{"compound": "MnNi₂Pt₈", "space_group": "C2/m, no. 12", "method": "DFT-r2SCAN", "mean atoms-in-molecules (AIM) basin volume for Mn [Å3]": 9.5, "mean atoms-in-molecules (AIM) basin volume for Ni [Å3]": 10.0, "mean atoms-in-molecules (AIM) basin volume for Pt [Å3]": 16.2}
{"compound": "LiCa₂Rh₃", "space_group": "R3̄m, no. 166", "method": "DFT-r2SCAN", "interband part of Im ε(ω) at a photon energy of 0.5 eV": 25, "interband part of Im ε(ω) at a photon energy of 0.75 eV": 30, "interband part of Im ε(ω) at a photon energy of 1 eV": 49, "interband part of Im ε(ω) at a photon energy of 1.25 eV": 29, "interband part of Im ε(ω) at a photon energy of 1.5 eV": 16, "interband part of Im ε(ω) at a photon energy of 2 eV": 14}
{"compound": "La2CoCuGa", "space_group": "P21/m", "method": "DFT-r2SCAN", "minimum Co–Co interatomic distance [Å]": 2.36, "minimum copper–gallium bond distance d_min [Å]": 2.47, "minimum lanthanum–cobalt bond distance d_min [Å]": 2.84}
{"compound": "CsRbSiO₂S", "space_group": "C2/m, no. 12", "method": "r2SCAN+rVV10", "volume per atom [Å3/atom]": 24.2}
{"compound": "La4B4Br5", "space_group": "C2/m", "method": "r2SCAN+rVV10", "bare plasma frequency ωpl [eV]": 1.66, "r.m.s. Fermi speed [×10⁵ m/s]": 7.17, "resistivity–mean free path product (ρλ) [×10⁻¹⁶ Ω m²]": 136, "minimum plasma frequency [eV]": 0.11, "Drude plasma energy (maximum over directions) [eV]": 2.84, "product of resistivity and electron mean free path along the most favourable axis [×10⁻¹⁶ Ω m²]": 46.8}
{"compound": "Fe₂CoPtN", "space_group": "P4/mmm, no. 123", "method": "DFT-r2SCAN", "volume per atom [Å3/atom]": 11.3}
{"compound": "K₂Mn₃I₈", "space_group": "C2/m, no. 12", "method": "r2SCAN+U+rVV10", "largest spin magnetic moment in an atom-centered sphere [μB]": 4.62}
{"compound": "LiAgUBr₆", "space_group": "Pnn2, no. 34", "method": "r2SCAN+U", "volume per atom [Å3/atom]": 30.0}
{"compound": "MgIrIn₂", "space_group": "Cmcm, no. 63", "method": "DFT-r2SCAN", "C_abs/V of a small sphere in water (400–700 nm) [μm²/μm³]": 18, "C_abs/V of a small sphere in water (700–1350 nm) [μm²/μm³]": 5.0}
{"compound": "SrCoF₄", "space_group": "Ama2, no. 40", "method": "r2SCAN+U", "mean net atomic charge of Sr from Bader analysis [e]": 1.76, "mean net atomic charge of Co from Bader analysis [e]": 1.53, "mean net atomic charge of F from Bader analysis [e]": -0.82}
{"compound": "La₂Fe₂Co₁₅", "space_group": "R3̄m, no. 166", "method": "DFT-r2SCAN", "DOS at the Fermi level [per eV per atom]": 0.73}
{"compound": "Cu₃O₄", "space_group": "Ibam, no. 72", "method": "DFT-r2SCAN", "mean atoms-in-molecules (AIM) basin volume for Cu [Å3]": 8.9, "mean atoms-in-molecules (AIM) basin volume for O [Å3]": 12.1}
{"compound": "YNi₄In₈", "space_group": "I4/mmm, no. 139", "method": "DFT-r2SCAN", "mean atoms-in-molecules (AIM) basin volume for Y [Å3]": 17.0, "mean atoms-in-molecules (AIM) basin volume for Ni [Å3]": 15.0, "mean atoms-in-molecules (AIM) basin volume for In [Å3]": 20.4}
{"compound": "Mg₂NbNi₉", "space_group": "P4/mmm, no. 123", "method": "DFT-r2SCAN", "volume per atom [Å3/atom]": 11.8}
{"compound": "ZrPdZnAl", "space_group": "F4̄3m, no. 216", "method": "DFT-r2SCAN", "mean net atomic charge of Zr from Bader analysis [e]": 1.51, "mean net atomic charge of Pd from Bader analysis [e]": -1.74, "mean net atomic charge of Zn from Bader analysis [e]": -0.69, "mean net atomic charge of Al from Bader analysis [e]": 0.92}
{"compound": "Hf₃Si₂", "space_group": "P4/mbm, no. 127", "method": "DFT-r2SCAN", "volume per atom [Å3/atom]": 17.9}
{"compound": "ScHfCo4", "space_group": "F-43m", "method": "DFT-r2SCAN", "magnetic moment at the Sc site [μB]": -0.33, "magnetic moment at the Hf site [μB]": -0.34, "magnetic moment at the Co site [μB]": 1.41}
{"compound": "LiLa₃SnS₇", "space_group": "P6₃, no. 173", "method": "DFT-r2SCAN", "5d orbital population per La atom (occupied states)": 1.7, "4f orbital population per La atom (occupied states)": 0.2, "occupied La 4f band center relative to the valence band maximum [eV]": -1.32, "5s orbital population per Sn atom (occupied states)": 1.1, "occupied Sn 5s band center relative to the valence band maximum [eV]": -8.28, "5p orbital population per Sn atom (occupied states)": 2.0}
{"compound": "Au3Ge2Sb2", "space_group": "P-1", "method": "DFT-r2SCAN", "mean atoms-in-molecules (AIM) basin volume for Au [Å3]": 22.9, "mean atoms-in-molecules (AIM) basin volume for Ge [Å3]": 17.1, "mean atoms-in-molecules (AIM) basin volume for Sb [Å3]": 24.4}
{"compound": "Ba3LuPd2O9", "space_group": "P63/mmc", "method": "DFT-r2SCAN", "minimum palladium–oxygen bond distance d_min [Å]": 1.96, "minimum lutetium–oxygen bond distance d_min [Å]": 2.14, "minimum barium–oxygen bond distance d_min [Å]": 2.92}
{"compound": "Hf₆PdSb₂", "space_group": "P6̄2m, no. 189", "method": "DFT-r2SCAN", "volume per atom [Å3/atom]": 21.1}
{"compound": "KAg₃Cd(CN)₆", "space_group": "P312, no. 149", "method": "DFT-r2SCAN", "energy offset between the first and second valence bands [eV]": 0.00}
{"compound": "Fr₂Mg₃F₈", "space_group": "C2/m, no. 12", "method": "r2SCAN shifted to the HSE06 gap", "threshold energy for direct absorption of 1 per micrometer [eV]": 7.53, "theoretical offset of the absorption onset above the band gap [eV]": 0.21, "threshold energy for direct absorption of 10 per micrometer [eV]": 9.27, "absorption coefficient at 589 nm from direct transitions [per μm]": 0.00, "ideal solar cell efficiency η (thickness L = 0.5 μm, direct absorption) [%]": 0.0}
{"compound": "Rb3ZnNi2F9", "space_group": "P-3m1", "method": "r2SCAN+U", "splitting between the top valence band and the next same-spin band [eV]": 0.00}
{"compound": "SrY₄S₆", "space_group": "Cmcm, no. 63", "method": "DFT-r2SCAN", "color coordinate L*": 45, "a* value": 16, "CIE b*": 3, "CIELAB chroma": 17}
{"compound": "Ag₂Au₂Ga₃", "space_group": "C2/m, no. 12", "method": "DFT-r2SCAN", "electric field gradient Vzz at Ag [×10²¹ V/m²]": -5.65, "EFG asymmetry parameter η at the Ag site": 0.81}
{"compound": "Ba₂Ta₂O₇", "space_group": "Imma, no. 74", "method": "DFT-r2SCAN", "elastic stiffness C11 [GPa]": 303, "elastic stiffness C12 [GPa]": 119, "elastic stiffness C13 [GPa]": 75.7, "elastic stiffness C22 [GPa]": 253, "elastic stiffness C23 [GPa]": 108, "elastic stiffness C33 [GPa]": 250}
{"compound": "Ag₃NbF₈", "space_group": "C222, no. 21", "method": "r2SCAN+rVV10 shifted to the HSE06 gap", "refractive index extrapolated to infinite wavelength": 1.59, "ε∞": 2.54, "index of refraction at 589 nm": 1.63, "long-wavelength birefringence": 0.074, "Δn(589 nm)": 0.103, "νd": 18}
{"compound": "K₃CaCe₂S₆", "space_group": "C2/m, no. 12", "method": "r2SCAN+rVV10", "mean atoms-in-molecules (AIM) basin volume for K [Å3]": 21.1, "mean atoms-in-molecules (AIM) basin volume for Ca [Å3]": 13.7, "mean atoms-in-molecules (AIM) basin volume for Ce [Å3]": 19.3, "mean atoms-in-molecules (AIM) basin volume for S [Å3]": 34.4}
{"compound": "NiPd2Bi4", "space_group": "C2/m", "method": "DFT-r2SCAN", "interband part of Im ε(ω) at a photon energy of 3 eV": 11, "interband part of Im ε(ω) at a photon energy of 5 eV": 4.5}
{"compound": "LaScAu₄In₂", "space_group": "R3̄m, no. 166", "method": "DFT-r2SCAN", "La 5d partial density of states at the Fermi level per eV per La atom": 0.89, "La 4f partial density of states at the Fermi level per eV per La atom": 0.092, "Sc 3d partial density of states at the Fermi level per eV per Sc atom": 0.84, "Au 5d partial density of states at the Fermi level per eV per Au atom": 0.094, "In 5s partial density of states at the Fermi level per eV per In atom": 0.034, "In 5p partial density of states at the Fermi level per eV per In atom": 0.55}
{"compound": "FePS", "space_group": "P2/m, no. 10", "method": "DFT-r2SCAN", "formation energy [eV per atom]": -0.41}